formula	case	theory	remark	result
Si(100)-(2×1), with one OH and one H on each dimer, and every OH on the same side of the row	reaction O-H* + MoO2Cl2 → O-MoO2Cl* + HCl (first ligand exchange), 1.18 nm² cell	rev-vdW-DF2//r2SCAN+rVV10	not checked against measurements	reactant adsorption energy (negative if bound) -0.83 eV; reaction energy ΔE, separated reactants → separated products -0.16 eV; product-complex energy relative to the separated reactants (products adsorbed, not yet desorbed) -0.25 eV; energy cost of desorbing the gaseous product from the surface 0.09 eV
α-quartz SiO2(0001) with a geminal silanol density of 9.7 × 10^14 OH/cm²	etch step (*O)2Si(OH)2 + HF(g) → (*O)SiF(OH)2 + *OH (HF breaking the Si-O back bond), 1.44 nm² surface cell	r2SCAN+rVV10	not checked against measurements	reactant adsorption energy before reaction (negative means binding) -0.58 eV; reaction energy from the separated reactants to the product -0.02 eV; reaction energy from the separated reactants to the product, at the best site found -0.29 eV